{"formula": "one HCl molecule on free-standing monolayer h-BN with a ten-atom hole (two fused rings) whose 8 rim atoms each carry one H", "case": "the relaxed defect's two sides differ, and one is called the upper", "xc": "HSE06-D3(BJ) on r2SCAN+rVV10 geometries", "remark": "r2SCAN+rVV10 missed its lab check on the few such cases measured; partly strain, at r2SCAN+rVV10's lattice constant", "barrier to pass through the sheet from its deepest physisorption well [eV]": 0.51}